Calculated properties

Q: What does r2SCAN give for the scandium zirconium oxide Sc3ZrO6 [P2_1/m, #11]?
A: The r.m.s. amplitude of vibration of scandium parallel to the a axis at 298 K is 0.066 Å, the rms displacement u_rms of Sc along [010] at T = 298 K is 0.059 Å, the Sc c-axis RMS displacement at 298 K is 0.062 Å, the r.m.s. amplitude of vibration of zirconium parallel to the a axis at 298 K is 0.055 Å, the rms displacement u_rms of Zr along [010] at T = 298 K is 0.063 Å and the Zr c-axis RMS displacement at 298 K is 0.056 Å.

Task: estimate the r2SCAN result for the gold gallium sulfide AuGaS2 [R-3m, #166] (calculated at 300 K).
Answer: lattice thermal conductivity along the a axis within a single 100 nm grain 3.3 W m-1 K-1, intragrain lattice thermal conductivity along b for a grain size of 100 nm 3.3 W m-1 K-1 and c-axis κph within one 100 nm crystallite 6.3 W m-1 K-1